First-principles data

Calculations on SiO$_{2}$ [C2] with DFT (PBE) yield a minimum distance from Si to its nearest neighbors of 1.616 Å and a longest Si–X distance (X = first-shell neighbor) of 1.652 Å. With GFN1-xTB (tight binding), we obtain for Sn$_{5}$Ge$_{2}$Si$_{5}$ [Pmm2] (remark: without LO-TO splitting) an ω$_{max}$(Γ) of 463 1/cm. Calculations on AlSc$_{2}$N$_{3}$ [P$\bar{3}$m1] (uniaxial strain ε = -1.2% along [0001]) with HSE06 hybrid DFT yield a computed E$_{gap}$ of 1.4 eV. With rSCAN, we obtain for YScN2 [P4/mmm] an enthalpy of formation of -2.0 eV/atom. Calculations on Be$_{3}$CdTe$_{4}$ [Cm] with DFT-LDA (remark: doubtful: it includes the strain energy of another functional's geometry) yield an enthalpy of formation of -0.3 eV/atom. Calculations on Nb$_{2}$HfO$_{6}$ [C222] with PET-OMat-S (machine-learned potential) yield a Voigt–Reuss–Hill shear modulus of 9.83 GPa and a polycrystalline Young's modulus (Hill) of 28.08 GPa. Calculations on GaAl3As3Sb [Ima2] with PBE+D3(BJ) yield a reciprocal of the direction-averaged inverse hole effective mass of 0.190 m₀. Calculations on GaCo$_{2}$Ho$_{6}$ [Immm] with DFT (PBE) yield an enthalpy of formation of -0.3 eV/atom. With DFT (PBE), we obtain for CaBaNI [Pmm2] (at 4 GPa) a density of states N(E) averaged over approximately E$_{F}$ ± 0.2 eV of 0.073 states/eV per atom. With DFT (PBEsol), we obtain for Nb$_{2}$Ti$_{3}$N$_{5}$ [R$\bar{3}$m] (biaxially strained by +1.6% in the (10$\bar{1}$0) plane) a computed E$_{gap}$ of 0.0 eV. With PET-MAD-S 1.6 (machine-learned potential), we obtain for HfTiN [Cmmm] a V/N of 14 Å³ per atom. With rSCAN, we obtain for AlAg$_{2}$Co$_{2}$As [P3m1] a density of states N(E) averaged over approximately E$_{F}$ ± 0.2 eV of 0.548 states/eV per atom and a degree of spin polarisation around E$_{F}$ of -38.43 %. With DFT (PBEsol), we obtain for fluorite CeO$_{2}$ (biaxially strained by +0.5% in the (001) plane) a lowest zone-center optical phonon frequency (negative if imaginary) of 274.0 1/cm, a direction-averaged optical dielectric constant of 7.851, an orientationally averaged refractive index in the long-wavelength limit of 2.802 and an optical birefringence (extraordinary minus ordinary) of -0.009. In experiments on unstrained CeO2 (fluorite, Fm-3m), the electronic permittivity is 5.31 and the refractive index is 2.2 (infrared). With revTPSS, we obtain for Nb$_{4}$Ti$_{4}$Si$_{5}$Ge$_{3}$ [Pm] (+1.5% uniaxial deformation along [100], cell otherwise fixed) a density of states N(E) averaged over approximately E$_{F}$ ± 0.4 eV of 0.544 states/eV per atom. With PET-OMat-S (machine-learned potential), we obtain for ordered HgTe$_{0.25}$Se$_{0.75}$ [P$\bar{4}$3m] (biaxially strained by +2% in the (001) plane) an elastic strain energy of 3.007 meV/atom and a mean in-plane normal stress in the tension-positive convention of 0.727 GPa. Calculations on Ge7C [P-43m] with GFN1-xTB (tight binding) yield a bulk modulus B of 84 GPa. With HSE06@PBE, we obtain for a 2D sheet of MoO$_{3}$ (in-plane strain: +1%, biaxial) a VBM depth below vacuum of 9.6 eV. Calculations on MgRbCsSe$_{2}$ [P$\bar{4}$m2] with PET-OMat-S+D3(BJ) (machine-learned potential) yield a V/N of 35 Å³ per atom. With DFT-LDA, we obtain for HfSi$_{5}$N$_{8}$ [I$\bar{4}$] (remark: doubtful) a reciprocal of the direction-averaged inverse hole effective mass of 1.484 m₀. With DFT (PBEsol), we obtain for TiSiO$_{4}$ [F$\bar{4}$3m] a lowest zone-center optical phonon frequency (negative if imaginary) of 20.81 1/cm. Calculations on ordered Sn$_{0.2}$Si$_{0.3}$Ge$_{0.5}$ [R3m] (uniaxial strain ε = +0.75% along [0001]) with DFT (PBE) yield a V/N of 25 Å³ per atom. With DFT (PBE), we obtain for ordered Ga$_{0.5}$Al$_{0.5}$N [P3m1] (at 0.5 GPa) a static ε$_{r}$ of 10. With DFT (PBEsol), we obtain for Pt$_{2}$CoRh [C2/m] (uniaxial strain ε = -1% along [001]) a density of states N(E) averaged over approximately E$_{F}$ ± 0.2 eV of 1.423 states/eV per atom, a mean Fermi velocity ⟨v$_{F}$⟩ of 3.010 10⁵ m/s, a degree of spin polarisation around E$_{F}$ of -12.71 %, a highest spin moment of any atom of 1.968 Bohr magnetons, an elastic strain energy of 1.413 meV/atom and a uniaxial stress σ (positive in tension) of -3.392 GPa. Calculations on Ta2W3MoN6 [Amm2] with TPSS yield a density of states N(E) averaged over approximately E$_{F}$ ± 0.4 eV of 0.451 states/eV per atom. Calculations on V$_{2}$TaNbSi$_{4}$ [Pmmm] with WC yield a V/N of 14 Å³ per atom. With DFT (PBE), we obtain for SnHfSr$_{2}$O$_{6}$ [Fm$\bar{3}$m] (at 2 GPa) a lowest zone-center optical phonon frequency (negative if imaginary) of -164.9 1/cm. With GFN1-xTB (tight binding), we obtain for B$_{4}$N$_{3}$As [Cm] a V/N of 8 Å³ per atom. With DFT (PBE), we obtain for ordered Hg$_{0.8}$Zn$_{0.2}$Te [I$\bar{4}$m2] a V/N of 35 Å³ per atom. Calculations on Mo$_{3}$Nb [P2/m] with DFT (PBEsol) yield a mean distance d$_{avg}$ of the 8 nearest atoms from the Nb site of 2.742 Å. With DFT (PBEsol), we obtain for BiAuSe$_{2}$ [P3m1] (at 2 GPa) a V/N of 27 Å³ per atom. With r2SCAN meta-GGA, we obtain for Mo$_{3}$VN$_{4}$ [P2/m] a V/N of 10 Å³ per atom. With DFT (PBEsol), we obtain for CrKO$_{2}$ [C2/m] a computed E$_{gap}$ of 1.5 eV.